Formula, Space group, System, Theory, Bulk modulus B [GPa], experiment
Zr3SiO, Cmcm, -, MACE-MPA-0 (machine-learned potential), 153, -
zirconium hafnium chromium nitride (Zr4HfCrN6), C2/m, -, MACE-MPA-0 (machine-learned potential), 163, -
Pd-Zn compound PdZn, Pmmn, -, r2SCAN, 140, -
Au2CdSiTe4, I-42m, -, r2SCAN, 52, -
Ge2H6O2S, Cmcm, -, rVV10, 10, -
ZrIr7, Fm-3m, -, PET-OMat-S (machine-learned potential), 291, -
cobalt germanide (CoGe4), P3_121, on the lattice of RuGe4, PBEsol, 72, -
RhCd3Cu4, I4/mmm, -, HSE06, 97, -
β-brass (CuZn), Pm-3m, -, PET-OMat-S (machine-learned potential), 115, bulk modulus = 116 GPa
Ti-Ga-Al compound Ti2GaAl3, R-3m, on the lattice of Hf2GaAl3, PBEsol, 84, -
BaCdZn2, R3m, -, PBEsol, 39, -
CdZn3O4, R-3m, -, PBEsol, 175, -
Hf2NbMo3, R-3m, -, PET-MAD-S 1.6 (machine-learned potential), 170, -
Rh-Ni compound Rh2Ni, C2/m, -, SevenNet-0 (machine-learned potential), 262, -
Bi2ScS4Cl, C2/m, -, PBEsol, 53, -
inverse Heusler Fe2CoGe, -, -, SevenNet-0 (machine-learned potential), 189, -